r²SCAN+D3(BJ) run on Mo3Pd2N (P4132), O substituting for N, 1 in 4 finished: substitution energy = -0.9 eV
DFT-PBEsol run on Y4IrIn (F-43m), Co substituting for Ir, 1 in 4 finished: substitution energy = 1.6 eV
PET-OMat-S (machine-learned potential) run on ScNbC₂ (P6₃/mmc), lanthanum substituting for scandium, 1 in 8 finished: substitution energy = 1.4 eV
PET-OMat-S (machine-learned potential) run on orthorhombic tungsten diphosphide, germanium substituting for tungsten, 1 in 12 finished: substitution energy = 3.1 eV
DFT-PBEsol run on BiSbTe (Pnma), Si substituting for Sb, 1 in 8 finished: substitution energy = 1.0 eV
PET-OMat-S (machine-learned potential) run on HfPt₄In (P2₁/m), iridium substituting for platinum (next to 3 Hf, 1 In and 8 Pt), 1 in 16 finished: substitution energy = 0.6 eV
DFT-r2SCAN run on MgLa₂CoO₆ (R-3), rhodium substituting for cobalt, 1 in 4 finished: substitution energy = 1.0 eV
DFT-HSE06 run on ilmenite-type magnesium metasilicate, antimony substituting for magnesium, 1 in 14 finished: substitution energy = 9.3 eV
DFT-r2SCAN run on Fe2TlSe2 (I4/mmm), Co substituting for Fe, 1 in 10 (remark: doubtful: the cells may differ in a second way, such as a distortion that only some of them made, so their differences needn't come from the stated change) finished: substitution energy = -0.2 eV
rev-vdW-DF2 run on W₂Mo₄C₅Si (P3m1), tin substituting for silicon, 1 in 4 (remark: doubtful: it includes the strain energy of another functional's geometry) finished: substitution energy = 2.6 eV
r²SCAN+D3(BJ)-ATM run on Hf₂Ru₆B (Fm-3m), chlorine substituting for boron, 1 in 4 (remark: doubtful) finished: substitution energy = 2.2 eV
PET-OMat-S (machine-learned potential) run on Pb₃Sn₂S₃Te₂ (Cm), selenium substituting for sulfur (next to 5 Pb and 1 Sn), 1 in 9 finished: substitution energy = -0.1 eV